Crystal	Symmetry	Case	Method	Remark	Result
rock-salt TiN	Fm-3m	Zr substituting for Ti, 25% Zr	LAK	-	density of states within about 0.4 eV of the Fermi energy 0.409 states/eV per atom
TaNbC	P3m1, #156	Hf_{Nb} center, 11.1% Hf	PBE	-	density of states within about 0.4 eV of the Fermi energy 0.391 states/eV per atom
VZr	Pm-3m, #221	neutral v_{Zr} center, 32-atom cell	PBEsol	-	density of states within about 0.4 eV of the Fermi energy 1.238 states/eV per atom; total spin magnetic moment of the cell 0.011 μB; maximum site-projected spin moment 1.953 μB
zinc-blende GaBi	F-43m, #216	S_{Bi} center, 1 in 16	r2SCAN	-	density of states within about 0.4 eV of the Fermi energy 0.149 states/eV per atom
ullmannite-type PdSbS	-	-	PBEsol	-	density of states within about 0.4 eV of the Fermi energy 0.402 states/eV per atom
Ti2TaNbRu4	P4/mmm	Hf substituting for Ti (site 1 of 2), 25% Hf	PBEsol	doubtful	density of states within about 0.4 eV of the Fermi energy 0.817 states/eV per atom
Zr6CN5	P2/m, #10	neutral V_{N} center (site 3 of 3), 24-atom cell	PBEsol	-	density of states within about 0.4 eV of the Fermi energy 0.306 states/eV per atom
TaNb2N3	P-6m2, #187	O_{N} center (next to 6 Nb), 16.7% O	TPSS	doubtful	density of states within about 0.4 eV of the Fermi energy 0.241 states/eV per atom
Hf5N5O2	C2/m, #12	Ti_{Hf} center (next to 4 N and 2 O), 1 in 15	r2SCAN	-	density of states within about 0.4 eV of the Fermi energy 0.104 states/eV per atom
TiSi	Cmmm	Hf substituting for Ti, 25% Hf	LDA	-	density of states within about 0.4 eV of the Fermi energy 0.600 states/eV per atom
Sc3CdAg2Sn3	Amm2, #38	-	PBEsol	doubtful	density of states within about 0.4 eV of the Fermi energy 0.476 states/eV per atom
RhCo2Ni	Pmm2, #25	Ru_{Co} center (next to 6 Co, 2 Ni and 4 Rh), 25% Ru	PBE	-	density of states within about 0.4 eV of the Fermi energy 1.329 states/eV per atom; spin polarization P close to the Fermi level -17.09 %; total spin magnetic moment of the cell 8.041 μB; maximum site-projected spin moment 1.806 μB